First-principles data

| formula | symmetry | system | method | result |
|---|---|---|---|---|
| D019 Co3Pt | P6_3/mmc | neutral vacancy on the Co sublattice, 24 atoms per supercell | DFT-PBEsol | density of states within about 0.4 eV of the Fermi level 0.934 states/eV per atom; spin polarisation near the Fermi level -50.02 %; net spin moment of the cell 31.85 μB; largest spin moment on one atom 1.851 μB |
| ZrWGe | Pnma | neutral Ge vacancy, 24-atom cell | rev-vdW-DF2 | density of states within about 0.4 eV of the Fermi level 0.482 states/eV per atom |
| hexagonal SrAuP | P-6m2 | substitutional Ca impurity at the Sr site (site 1 of 2), 1/12 substitution | DFT-HSE06 | density of states within about 0.4 eV of the Fermi level 0.124 states/eV per atom |
| hexagonal YZr11 | P6/mmm | - | DFT (LDA) | density of states within about 0.4 eV of the Fermi level 1.326 states/eV per atom |